AlCl₃ adsorbed on 4H-SiC(0001̄) with monolayer H termination of the top C atoms, molecular adsorbate, areal density 1.02 nm⁻² by RPA+rSE@PBEsol//r²SCAN+rVV10 (remark: not checked against measurements; counts from the monomer, though the vapour can be largely dimers) -> adsorption energy (negative if bound) -0.45 eV
HNMe2 adsorbed on Si(111), with one CH3 on each top Si atom, molecular adsorbate, areal density 0.87 nm⁻² by r²SCAN+rVV10 (remark: not checked against measurements) -> adsorption energy (negative if bound) -0.29 eV
WCl₃ adspecies on the Si termination of tetragonal WSi₂(112) by optB88-vdW//rev-vdW-DF2 (remark: the same calculation in rev-vdW-DF2 missed its lab check) -> adsorption energy (negative if bound) -5.13 eV, formation energy (against W(s), HCl(g) and H2(g)) -3.47 eV
SiH4 adsorbed on α-cristobalite SiO2(101) with 4.9 OCH3 per nm², coverage 0.61 per nm², intact by ωB97M-V//r²SCAN+rVV10 (remark: not checked against measurements) -> adsorption energy (negative if bound) -0.30 eV
aniline adsorbed on hydroxylated α-Al2O3(0001), with 15.3 bridging OH per nm², coverage 0.73 per nm², intact by HSE06-D3//r²SCAN+rVV10 (remark: not checked against measurements) -> adsorption energy (negative if bound) -0.82 eV
NO adsorbed on the hydroxylated (110) surface of rutile SnO₂ carrying 4.7 terminal and 4.7 bridging OH per nm², molecular adsorbate, areal density 0.78 nm⁻² by r²SCAN+rVV10 (remark: not checked against measurements; the gap nearly closes, so it's sensitive to the cell and method; depends on the slab's thickness) -> adsorption energy (negative if bound) -0.22 eV
AlMe3 adsorbed on bare Ru(101̄0), molecular adsorbate, areal density 1.09 nm⁻² by r²SCAN+rVV10 (remark: this method missed its lab check; partly dissociated, with a bond stretched by over 18%; counts from the monomer, though the vapour can be largely dimers; at best metastable, as a reacted form is lower in r2SCAN+rVV10) -> adsorption energy (negative if bound) -2.96 eV
MoO₂* on Mo(110) by r²SCAN+rVV10//rev-vdW-DF2 (remark: the same calculation in rev-vdW-DF2 missed its lab check; some starts fell apart, so it may be short-lived) -> adsorption energy (negative if bound) -6.63 eV, formation energy (against Mo(s), H2O(g) and H2(g)) -2.19 eV
atomic Cl adsorbate on a bare monoclinic WO₃(001) slab, coverage of 0.92 nm⁻² by HSE06-D3//r²SCAN+rVV10 (remark: not checked against measurements) -> adsorption energy (negative if bound) -0.38 eV, adsorption energy (against half a free Cl2 molecule) 0.93 eV
AlMe3 adsorbed on GaN(0001), with OH on three in four of the top Ga atoms and H2O on the rest, molecular adsorbate, areal density 0.95 nm⁻² by r²SCAN+rVV10 (remark: not checked against measurements; the slab has an unscreened polarization field; counts from the monomer, though the vapour can be largely dimers; the surface is metastable, as it has a lower form; at best metastable, as a reacted form is lower in r2SCAN+rVV10) -> adsorption energy (negative if bound) -1.35 eV
BuOH adsorbed on bare α-MoO3(010), coverage 0.77 per nm², intact by rev-vdW-DF2//r²SCAN+rVV10 -> adsorption energy (negative if bound) -0.39 eV
ZnEt2 adsorbed on chlorinated monoclinic HfO2(-111), with 2.3 terminal Cl and 6.9 bridging Cl per nm², molecular adsorbate, areal density 0.76 nm⁻² by r²SCAN+rVV10 (remark: not checked against measurements) -> adsorption energy (negative if bound) -0.55 eV
Pt(MeCp)Me3 adsorbed on bare monoclinic ZrO2(-111), molecular adsorbate, areal density 0.75 nm⁻² by r²SCAN+rVV10 (remark: not checked against measurements) -> adsorption energy (negative if bound) -1.09 eV
RuO₄ on fluorinated wurtzite ZnO(101̄0), surface F density 11.9 × 10¹⁴ cm⁻², molecular adsorbate, areal density 0.75 nm⁻² by RPBE-D3//r²SCAN+rVV10 (remark: not checked against measurements; the surface is metastable, as it has a lower form) -> adsorption energy (negative if bound) -0.29 eV
AlMe2Cl adsorbed on hydroxylated β-Ga2O3(010), with 5.8 terminal OH and 5.8 bridging OH per nm², molecular adsorbate, areal density 0.73 nm⁻² by RPBE-D3//r²SCAN+rVV10 (remark: not checked against measurements; counts from the monomer, though the vapour can be largely dimers) -> adsorption energy (negative if bound) -1.70 eV
Al(CH₃)₃ adsorbate on Al₃Ta(110), Al-terminated by optB88-vdW//rev-vdW-DF2 (remark: the same calculation in rev-vdW-DF2 missed its lab check; some starts fell apart, so it may be short-lived) -> adsorption energy (negative if bound) -1.12 eV, formation energy (against Al(s), CH4(g) and H2(g)) 0.70 eV
pyridine (C5H5N) on the clean (111) surface of palladium, molecular adsorbate, areal density 0.95 nm⁻² by vdW-DF2 (remark: the same calculation in r2SCAN+rVV10 missed its lab check) -> adsorption energy (negative if bound) -0.90 eV
Ta(NtBu)(NEt2)3 adsorbed on TiN(111), with a full layer of O in the places of the next N, and H on one O in three, molecular adsorbate, areal density 0.62 nm⁻² by r²SCAN+rVV10 (remark: not checked against measurements; an idealized termination; at best metastable, as a reacted form is lower in r2SCAN+rVV10) -> adsorption energy (negative if bound) -1.51 eV
SiHCl₃ adsorbate on NiSi₂(111), Si-terminated by r²SCAN+rVV10//rev-vdW-DF2 (remark: the same calculation in rev-vdW-DF2 missed its lab check) -> adsorption energy (negative if bound) -0.41 eV, formation energy (against HCl(g), SiH4(g) and H2(g)) -2.94 eV
AlH₂(hfac)* on Cu(111), hfac: hexafluoroacetylacetonate by rev-vdW-DF2 (remark: this method missed its lab check; a bond is so stretched that an adsorbate may be little more than its pieces) -> adsorption energy (negative if bound) -1.40 eV, formation energy (against Al(s), H2O(g), CH4(g), HF(g) and H2(g)) 7.39 eV
H₂O adsorbed on monolayer WS₂ (freestanding), molecular adsorbate, areal density 0.72 nm⁻² by RPA@PBEsol//r²SCAN+rVV10 (remark: not checked against measurements) -> adsorption energy (negative if bound) -0.07 eV
adsorbed CH₄ on Ni–Si-terminated NiSi(010) (lattice constants ordered b < a < c) by rev-vdW-DF2 (remark: this method missed its lab check) -> adsorption energy (negative if bound) -0.12 eV
ClF₃ adsorbed on unsupported graphene, molecular adsorbate, areal density 0.77 nm⁻² by RPBE-D3//r²SCAN+rVV10 (remark: not checked against measurements) -> adsorption energy (negative if bound) -0.35 eV
HfCl₄ adsorbed on the clean Ti(0001) surface, molecular adsorbate, areal density 0.84 nm⁻² by rev-vdW-DF2 (remark: the same calculation in r2SCAN+rVV10 missed its lab check; the program warned about an electronic state; may include a change of the slab's magnetic state; at best metastable, as a reacted form is lower in r2SCAN+rVV10) -> adsorption energy (negative if bound) -4.41 eV
H2S adsorbed on fluorinated bixbyite In2O3(111), with 3.4 bridging F per nm², coverage 0.56 per nm², intact by RPBE-D3//r²SCAN+rVV10 (remark: not checked against measurements; at best metastable, as a reacted form is lower in r2SCAN+rVV10) -> adsorption energy (negative if bound) -0.69 eV
cyclo[CH2CH2CH2CH2CHCH] adsorbed on Si/Ti-terminated C54-TiSi2(131) (axes a < b < c) by RPBE//rev-vdW-DF2 (remark: the same calculation in rev-vdW-DF2 missed its lab check) -> adsorption energy (negative if bound) -0.04 eV, formation energy (against CH4(g) and H2(g)) 5.98 eV
Rh(acac)3 adsorbed on Rh(111) precovered with 3.8 NH per nm², 1.57 nm² cell, acac: acetylacetonate by RPBE//rev-vdW-DF2 (remark: the same calculation in rev-vdW-DF2 missed its lab check on clean surfaces) -> adsorption energy (negative if bound) 2.83 eV, change in adsorption energy from the clean surface (positive if weaker) 1.28 eV
Ir(CH₂CHCH₂)₃(ads) on IrSi(011) (b < a < c setting) with outermost Si layer by optB88-vdW//rev-vdW-DF2 (remark: the same calculation in rev-vdW-DF2 missed its lab check) -> adsorption energy (negative if bound) -2.40 eV, formation energy (against Ir(s), CH4(g) and H2(g)) 8.29 eV
C₂H₆ adsorbed on a β-Si₃N₄(0001) surface terminated with 6.0 OH nm⁻² and 6.0 NH nm⁻², molecular adsorbate, areal density 0.67 nm⁻² by RPBE-D3//r²SCAN+rVV10 (remark: not checked against measurements; the surface is metastable, as it has a lower form) -> adsorption energy (negative if bound) -0.25 eV
C2H4 adsorbed on Si0.5Ge0.5(100)-(2×1), with one H on each dimer atom, coverage 0.82 per nm², intact by r²SCAN+rVV10 (remark: not checked against measurements; one random arrangement of the alloy; at best metastable, as a reacted form is lower in r2SCAN+rVV10) -> adsorption energy (negative if bound) -0.17 eV
HBr on substrate-free monolayer h-BN, molecular adsorbate, areal density 0.74 nm⁻² by RPBE-D3//r²SCAN+rVV10 (remark: not checked against measurements) -> adsorption energy (negative if bound) -0.21 eV
AlMe2Cl adsorbed on bare bixbyite Y2O3(111), molecular adsorbate, areal density 0.52 nm⁻² by HSE06-D3//r²SCAN+rVV10 (remark: not checked against measurements; partly dissociated, with a bond stretched by over 18%; counts from the monomer, though the vapour can be largely dimers) -> adsorption energy (negative if bound) -3.78 eV